DFT results

We ran AM05 on Al2In3N5 (space group I-4m2, No. 119) (remark: doubtful: it includes the strain energy of another functional's geometry) and found that its heat of formation is -0.4 eV/atom.
When GaInNa2Se4 (space group I-42m, No. 121) is calculated with LDA, the heat of formation is -0.8 eV/atom.
We ran LDA on AlIrRuHf (space group F-43m, No. 216) and found that its heat of formation is -1.0 eV/atom.
We ran r2SCAN on Gd2BaO3 (space group C2/m, No. 12) and found that its heat of formation is -2.9 eV/atom.
When LaRu2RhB2 (space group Cmmm) is calculated with PET-OMat-S (machine-learned potential), the heat of formation is -0.5 eV/atom.
We ran MS1 on In2Tl3P3S3 (space group Pmm2, No. 25) and found that its heat of formation is -0.1 eV/atom.
When L21 AlRh2Hf is calculated with r2SCAN, the heat of formation is -1.1 eV/atom.
We ran PBEsol on TlAgSSe (space group I212121, No. 24) and found that its heat of formation is -0.2 eV/atom.
When IrTlTe2 (space group P-3m1, No. 164) is calculated with SevenNet-0 (machine-learned potential), the heat of formation is -0.3 eV/atom.
We ran SG4 on Bi2La3Se (space group Immm, No. 71) and found that its heat of formation is -1.4 eV/atom.
We ran SevenNet-0 (machine-learned potential) on Hg4SeTe3 (space group R-3m, No. 166) and found that its heat of formation is 0.0 eV/atom.
When Zr6CuGa (space group Pm-3) is calculated with HSE06 (remark: doubtful: it includes the strain energy of another functional's geometry), the heat of formation is -0.1 eV/atom.
We ran RPA@r2SCAN on GaCaH5 (space group P21, No. 4) (remark: doubtful: it includes the strain energy of another functional's geometry) and found that its heat of formation is -0.2 eV/atom.
When CuAuNi2 (space group P4/mmm, No. 123) is calculated with r2SCAN, the heat of formation is 0.1 eV/atom.
We ran r2SCAN on RhIr3Co2Ta2 (space group Fmmm, No. 69) and found that its heat of formation is -0.5 eV/atom.
We ran mBEEF on Ta2CAs (space group R3m, No. 160) and found that its heat of formation is -0.5 eV/atom.
We ran HSE06 on Ga2Rh2Ge (space group P-3m1, No. 164) and found that its heat of formation is -0.7 eV/atom.
We ran vdW-DF3-opt2 on AuNb4SiC2 (space group P-6m2, No. 187) (remark: doubtful: it includes the strain energy of another functional's geometry) and found that its heat of formation is -0.5 eV/atom.
We ran RPA@r2SCAN on Ni2IrCo5Si4 (space group I-42m, No. 121) and found that its heat of formation is -0.1 eV/atom.
We ran RPA@r2SCAN on half-Heusler BiCoZr and found that its heat of formation is -0.5 eV/atom.
We ran r2SCAN on MAX-phase GaTa2C and found that its heat of formation is -0.6 eV/atom.
We ran vdW-DF3-opt2 on chalcopyrite magnesium silicon arsenide and found that its heat of formation is -0.3 eV/atom.
We ran r2SCAN on CuAuRhY (space group Pmmm, No. 47) and found that its heat of formation is -0.6 eV/atom.
When HgCd3S3Te (space group R3m, No. 160) is calculated with WC (remark: doubtful: it includes the strain energy of another functional's geometry), the heat of formation is -0.4 eV/atom.